First-principles data

the gas-phase dissociation Mo(OH)⁻ → Mo⁻ + OH was studied in ωB97M-V//ωB97X-D3(BJ) (remark: not checked against measurements), where its dissociation energy D_0 equals 3.74 eV.
Within ωB97M-V//ωB97X-D3(BJ), the gas-phase dissociation RuF(CO)4⁻ → RuF(CO)3⁻ + CO (remark: not checked against measurements) is found to have a dissociation energy D_0 of 0.91 eV.
the gas-phase dissociation MoO2Cl(NMe2)⁻ → MoO2(NMe2) + Cl⁻ was studied in ωB97M-V//ωB97X-D3(BJ) (remark: not checked against measurements), where its dissociation energy D_0 equals 2.46 eV.
Within ωB97M-V//ωB97X-D3(BJ), the gas-phase dissociation BMe2(StBu)⁻ → BMe2 + StBu⁻ (remark: not checked against measurements; the ion is at best metastable) is found to have a dissociation energy D_0 of 1.87 eV.
the gas-phase dissociation SnCl3(NMe2)⁻ → SnCl2(NMe2)⁻ + Cl was studied in ωB97M-V//ωB97X-D3(BJ) (remark: not checked against measurements), where its dissociation energy D_0 equals 2.15 eV.
the gas-phase dissociation Zr(SiH3)4⁺ (rearranged) → Zr(SiH3)3⁺ (rearranged) + SiH3 was studied in ωB97M-V//ωB97X-D3(BJ) (remark: not checked against measurements), where its dissociation energy D_0 equals 1.71 eV.
Within ωB97M-V//ωB97X-D3(BJ), the gas-phase dissociation CMe⁺ → C⁺ + CH3 (remark: not checked against measurements) is found to have a dissociation energy D_0 of 6.76 eV.
Within ωB97M-V//ωB97X-D3(BJ), the gas-phase dissociation MoO2(acac)2⁻ → MoO2(acac)⁻ + acac (acac: acetylacetonato) (remark: not checked against measurements; a ground state's spin is unsure) is found to have a dissociation energy D_0 of 3.11 eV.
gas-phase elimination of an atomic bromine anion from SnBr2⁻ to leave SnBr was studied in ωB97M-V//ωB97X-D3(BJ) (remark: not checked against measurements), where its dissociation energy D_0 equals 1.74 eV.
gas-phase elimination of an atomic hydrogen anion from PH2Br⁻ to leave PHBr was studied in ωB97M-V//ωB97X-D3(BJ) (remark: not checked against measurements), where its dissociation energy D_0 equals 3.42 eV.
Within ωB97M-V//ωB97X-D3(BJ), the gas-phase dissociation Mn(EtCp)⁺ → Mn⁺ + EtCp (remark: not checked against measurements) is found to have a dissociation energy D_0 of 3.23 eV.
Within ωB97M-V//ωB97X-D3(BJ), loss of neutral CO from CoCl(CO)⁻ to form CoCl⁻ in the gas phase (remark: not checked against measurements; unsure, as CCSD(T) disagrees; spin-contaminated) is found to have a dissociation energy D_0 of 1.83 eV.
gas-phase elimination of an atomic oxygen anion from TeO2Br⁻ to leave TeOBr was studied in ωB97M-V//ωB97X-D3(BJ) (remark: not checked against measurements), where its dissociation energy D_0 equals 5.27 eV.
Within ωB97M-V//ωB97X-D3(BJ), the unimolecular decomposition SiCl3Br⁻ → Cl + SiCl2Br⁻ in vacuum (remark: not checked against measurements) is found to have a dissociation energy D_0 of 2.47 eV.
the gas-phase dissociation MoO2(OiPr)⁻ → MoO2⁻ + OiPr was studied in ωB97M-V//ωB97X-D3(BJ) (remark: not checked against measurements), where its dissociation energy D_0 equals 4.32 eV.
Within ωB97M-V//ωB97X-D3(BJ), removal of one neutral hydrogen atom from SiH(OH)⁺ in vacuum to leave Si(OH)⁺ (remark: not checked against measurements) is found to have a dissociation energy D_0 of 0.89 eV.
Within ωB97M-V//ωB97X-D3(BJ), the gas-phase unimolecular decomposition of the Mo(CO)5(OH2) cation to the Mo(CO)4(OH2) cation and neutral CO (remark: not checked against measurements; far from the other functionals) is found to have a dissociation energy D_0 of 1.32 eV.
Within ωB97M-V//ωB97X-D3(BJ), the gas-phase dissociation MgEt(OH)⁺ → MgEt⁺ + OH (remark: not checked against measurements) is found to have a dissociation energy D_0 of 2.81 eV.
removal of one neutral fluorine atom from WF2(OH)⁺ in vacuum to leave WF(OH)⁺ was studied in ωB97M-V//ωB97X-D3(BJ) (remark: not checked against measurements; a ground state's spin is unsure; spin-contaminated), where its dissociation energy D_0 equals 5.47 eV.
Within ωB97M-V//ωB97X-D3(BJ), the gas-phase dissociation GeCl2(py)⁻ → GeCl(py)⁻ + Cl (py: pyridine) (remark: not checked against measurements; spin-contaminated) is found to have a dissociation energy D_0 of 4.29 eV.
Within ωB97M-V//ωB97X-D3(BJ), loss of neutral O2CH from ZrCl3(O2CH)⁻ to form ZrCl3⁻ in the gas phase (remark: not checked against measurements; a ground state's spin is unsure) is found to have a dissociation energy D_0 of 5.40 eV.
the gas-phase reaction CHF2OCH3⁻ (weakly bound complex) → CHF2OCH2⁻ + H (parent molecule: difluoromethyl methyl ether) was studied in ωB97M-V//ωB97X-D3(BJ) (remark: not checked against measurements; the ion is at best metastable), where its dissociation energy D_0 equals 3.37 eV.
the gas-phase dissociation InMe(NMe2)2⁺ → In(NMe2)2 + CH3⁺ was studied in ωB97M-V//ωB97X-D3(BJ) (remark: not checked against measurements), where its dissociation energy D_0 equals 5.51 eV.
removal of one neutral chlorine atom from ZrCl4(NH3)⁺ in vacuum to leave ZrCl3(NH3)⁺ was studied in ωB97M-V//ωB97X-D3(BJ) (remark: not checked against measurements), where its dissociation energy D_0 equals 0.98 eV.
Within ωB97M-V//ωB97X-D3(BJ), the unimolecular decomposition GaHI2⁻ → I + GaHI⁻ in vacuum (remark: not checked against measurements) is found to have a dissociation energy D_0 of 2.31 eV.
the gas-phase dissociation InMe(Me-amd)⁺ → InMe + Me-amd⁺ (rearranged) (Me-amd: N,N'-dimethylacetamidinato) was studied in ωB97M-V//ωB97X-D3(BJ) (remark: not checked against measurements), where its dissociation energy D_0 equals 4.74 eV.
Within ωB97M-V//ωB97X-D3(BJ), removal of one neutral hydrogen atom from SiHI2⁺ in vacuum to leave SiI2⁺ (remark: not checked against measurements) is found to have a dissociation energy D_0 of 3.42 eV.
gas-phase elimination of an atomic chlorine anion from RuCl3(NH2)⁻ to leave RuCl2(NH2) was studied in ωB97M-V//ωB97X-D3(BJ) (remark: not checked against measurements; a ground state's spin is unsure), where its dissociation energy D_0 equals 2.42 eV.
the gas-phase fragmentation of SiHF3⁺ to F⁺ and neutral SiHF2 was studied in ωB97M-V//ωB97X-D3(BJ) (remark: not checked against measurements), where its dissociation energy D_0 equals 11.54 eV.
Within ωB97M-V//ωB97X-D3(BJ), the gas-phase dissociation Mo(C2H4)(CO)2⁺ → Mo(C2H4)(CO) + CO⁺ (remark: not checked against measurements; a ground state's spin is unsure) is found to have a dissociation energy D_0 of 9.16 eV.
the gas-phase fragmentation of TaCl3Br⁺ to Br⁺ and neutral TaCl3 was studied in ωB97M-V//ωB97X-D3(BJ) (remark: not checked against measurements; includes a large, rough spin-orbit shift; a ground state's spin is unsure; spin-contaminated), where its dissociation energy D_0 equals 8.03 eV.
the gas-phase dissociation TeHBr⁻ → TeH⁻ + Br was studied in ωB97M-V//ωB97X-D3(BJ) (remark: not checked against measurements), where its dissociation energy D_0 equals 1.81 eV.